Computed values

| compound | space group | theory | result |
|---|---|---|---|
| ZnBe$_3$Se$_4$ | No. 215 | DFT-r2SCAN | m$_e$* 0.42 m0 |
| Be(IO$_3$)$_2$ | No. 15 | r2SCAN+rVV10 | Bader volume averaged over Be sites 1.4 Å3; Bader volume averaged over I sites 17.0 Å3; Bader volume averaged over O sites 16.0 Å3 |
| CaZn$_2$WN$_4$ | No. 31 | r2SCAN+SOC | SOC-induced valence-band spin splitting 0.00 meV; CB spin splitting 0.00 meV; CB spin-splitting coefficient α 0.06 eV Å |
| SrPtSb | No. 194 | r2SCAN+rVV10 | ρλ along the worst axis 51.1 ×10⁻¹⁶ Ω m² |
| MgCdTi$_2$O$_6$ | No. 146 | r2SCAN shifted to the HSE06 gap | RI (long-wavelength limit) 2.12; electronic part of the relative permittivity (ε$_{el}$) 4.50; index of refraction at 589 nm 2.18; optical anisotropy Δn in the long-wavelength limit 0.147; optical birefringence at 589 nm 0.163; Abbe value 27 |
| NiRh3 | P4/mmm | DFT-r2SCAN | ρλ along the worst axis 9.39 ×10⁻¹⁶ Ω m² |
| Sc2Te3 | Immm | r2SCAN+rVV10 | V$_{zz}$ at the Sc nucleus 1.03 ×10²¹ V/m²; (V$_{xx}$ − V$_{yy}$)/V$_{zz}$ at the Sc site 0.31; magnitude of C$_Q$(Sc) 5.48 MHz; position of the highest-frequency peak in the scandium NQR spectrum 1.16 MHz |
| Hf$_6$Ni$_2$N | No. 12 | DFT-r2SCAN | interband imaginary permittivity ε″ at 0.5 eV 61; interband imaginary permittivity ε″ at 0.75 eV 46; interband imaginary permittivity ε″ at 1 eV 38; interband imaginary permittivity ε″ at 1.25 eV 30; interband imaginary permittivity ε″ at 1.5 eV 27; interband imaginary permittivity ε″ at 2 eV 19 |
| C$_{26}$H$_{31}$NO$_3$ | No. 1 | r2SCAN+rVV10 | cell volume per atom 8.4 Å^3/atom |
| Mg$_5$CuZn$_4$ | No. 123 | DFT-r2SCAN | lightness (L*) 93; a* 5; CIE 1976 b* coordinate 2; chroma in the CIE L*a*b* colour space 5 |
| Zr5P2Se4 | R-3m | DFT-HSE06 | calculated energy band gap 0.00 eV |
| Sr$_2$Au$_7$In | No. 115 | DFT-r2SCAN | shear modulus G 11.1 GPa; Young's modulus 31.7 GPa; Poisson's ratio 0.43; crystal density 12 g/cm³; bulk modulus B 72.1 GPa; universal anisotropy factor A$_U$ 2.1 |
| Y$_4$Pd$_2$Zn | No. 166 | DFT-r2SCAN | density of states at the Fermi energy 0.61 per eV per atom |
| Tl$_2$PbHfSe$_4$ | No. 15 | DFT-r2SCAN | r²SCAN bandgap excluding SOC 0.85 eV |
| YCuZn$_6$ | No. 166 | DFT-r2SCAN | bare plasma frequency ω$_{pl}$ 5.41 eV; root-mean-square Fermi velocity 7.83 ×10⁵ m/s; product of resistivity and mean free path 14.0 ×10⁻¹⁶ Ω m²; minimum plasma frequency 3.69 eV; maximum plasma frequency 6.09 eV; ρ$_{0λ}$ along the best axis 11.6 ×10⁻¹⁶ Ω m² |
| Cu$_2$AgZn$_8$ | No. 12 | DFT-r2SCAN | mean net atomic charge of Cu from Bader analysis -0.17 e; mean net atomic charge of Ag from Bader analysis -0.39 e; mean net atomic charge of Zn from Bader analysis 0.09 e |